{"formula": "reaction Ru(PhEt)(chd)* → Ru(chd)* + PhEt* on Ru(10-11)", "case": "PhEt: ethylbenzene, chd: 1,3-cyclohexadiene", "xc": "harmonic transition-state theory on RPBE//rev-vdW-DF2", "remark": "the path may rise further; only an estimate, as no saddle converged", "decadic logarithm of the forward rate coefficient in s⁻¹ at 200 °C": 1.9, "decadic logarithm of the forward rate coefficient in s⁻¹ at 300 °C": 3.8, "decadic logarithm of the forward rate coefficient in s⁻¹ at 400 °C": 5.2, "log10 of the reverse rate constant in s⁻¹ at 300 °C, per site at unit coverages": -14.3, "log₁₀ of the surface reaction probability per collision from the gas phase at 300 °C": -14.1}
{"formula": "breakdown of Mo(CH2CHCHCH2)2(CH2CHCCH2) already adsorbed on molybdenum (110) into Mo(CH2CHCHCH2)2* and CH2CHCCH2*", "xc": "harmonic transition-state theory on optB88-vdW//rev-vdW-DF2", "remark": "the same calculation in rev-vdW-DF2 missed its lab check on barriers; only an estimate, as no saddle converged; further bonds break past the saddle", "decadic logarithm of the forward rate coefficient in s⁻¹ at 200 °C": 8.2, "decadic logarithm of the forward rate coefficient in s⁻¹ at 300 °C": 8.9, "decadic logarithm of the forward rate coefficient in s⁻¹ at 400 °C": 9.4, "log10 of the reverse rate constant in s⁻¹ at 300 °C, per site at unit coverages": 1.1}
{"formula": "scission of a ring bond in cyclo[C(CHC)CHCHCHCH]*, yielding CHCHCHCHCCHC*, on Rh(111)", "xc": "harmonic transition-state theory on r²SCAN+rVV10//rev-vdW-DF2", "remark": "the same calculation in rev-vdW-DF2 missed its lab check on barriers; the slab's lower magnetic state isn't used", "decadic logarithm of the forward rate coefficient in s⁻¹ at 200 °C": 0.9, "decadic logarithm of the forward rate coefficient in s⁻¹ at 300 °C": 3.1, "decadic logarithm of the forward rate coefficient in s⁻¹ at 400 °C": 4.5, "log10 kr (s⁻¹) for the reverse reaction at 300 °C": 4.9}